HISS predicts that a (0001) film of BaPb3 (about 14 Å thick, with Sn for the outermost Pb) has a WF of 3.36 eV.
r2SCAN predicts that the (10-10) surface plane of lanthanum cobalt gallium germanide La3CoGa3Ge2 [P-62m] (12.4-Å-thick slab) has a WF of 2.61 eV.
HSE03 predicts that the (11-20) surface of Mn3Co3Si2 [R3m] (3.9 Å film) has a WF of 3.92 eV.
WC gives the (100) surface plane of Sr2Pd2Bi3 intermetallic [C2/m] (5.3-Å-thick slab) (remark: doubtful) a WF of 2.37 eV.
HISS predicts that the (11-20) surface of MoCo3Si5 [P3m1] (5.7 Å film) has a WF of 4.87 eV.
r2SCAN+SOC gives the (110) surface plane of Au2AgZn intermetallic [P4/mmm] (8.3-Å-thick slab) a WF of 4.57 eV.
HSE06 predicts that a slab cut parallel to the (100) plane of Au3Ag8 intermetallic (around 9 Å thick, {510} surface in the parent cubic setting, substitutional Zn on the outermost Ag sites) has a WF of 4.12 eV.
HSE06 predicts that the (001) surface plane of Au2Ag8In intermetallic [C2/m] (6.2-Å-thick slab) has a WF of 4.30 eV.